compound & case & functional & remark & result \\
\hline
surface reaction CHCHCCH$_{2}$O_ads → CHCHCCHO_ads + H_ads on single-crystal Ru(10$\bar{1}$5) & - & RPBE//rev-vdW-DF2 & not checked against measurements & ΔE$_{rxn}$ (species adsorbed separately) -0.41 eV \\
surface step CH$_{3}$CCHC(CH$_{2}$)O* + O* → CH$_{2}$CCHC(CH$_{2}$)O* + OH* on the (110) face of molybdenum & - & optB88-vdW//rev-vdW-DF2 & not checked against measurements & ΔE$_{rxn}$ (species adsorbed separately) 0.94 eV \\
surface decomposition of CH$_{3}$* to CH$_{2}$* + H* on the Si termination of NiSi$_{2}$(111) & - & rev-vdW-DF2 & not checked against measurements & ΔE$_{rxn}$ (species adsorbed separately) 1.03 eV \\
OH-terminated amorphous SiO$_{2}$ (4.1 OH/nm²) & reaction O-H* + (O)2WCl3* → (O)3WCl2* + HCl (later ligand exchange; following O-H* + WCl5 → O-WCl4* + HCl and then O-H* + O-WCl4* → (O)2WCl3* + HCl; the grafted W is bonded to two O of the surface), periodic surface cell, 1.45 nm² & rev-vdW-DF2//r²SCAN+rVV10 & not checked against measurements; one patch of a glass that a learned potential made & ΔE$_{rxn}$ (separated products, best site found) 0.89 eV \\
Si(001)-(2×1) with all other surface sites capped by H & reaction Cl* + H* → HCl(g) (recombinative desorption) at the two atoms of one dimer (Si-Cl and Si-H), periodic surface cell, 2.36 nm² & HSE06-D3(BJ)//r²SCAN+rVV10 with a CCSD(T) cluster correction & not checked against measurements & reaction energy with products at infinite separation 2.99 eV \\
clean Cu(111) surface & reaction ethanedithiol → HS* + C2H4* + HS* (in which further bonds part too; ethanedithiol = 1,2-ethanedithiol), simulation cell cross-section 0.88 nm² & RPBE//r²SCAN+rVV10 & not checked against measurements; other bonds change too & reaction energy to the adsorbed products, relative to the separated reactants -0.36 eV \\
the reaction PO* → O* + P* on Rh(111) & - & optB88-vdW//rev-vdW-DF2 & not checked against measurements & ΔE$_{rxn}$ (species adsorbed separately) 0.20 eV \\
SiH* + * → H* + Si* on W(110), with * a surface site & - & RPBE//rev-vdW-DF2 & not checked against measurements & ΔE$_{rxn}$ (species adsorbed separately) -0.27 eV \\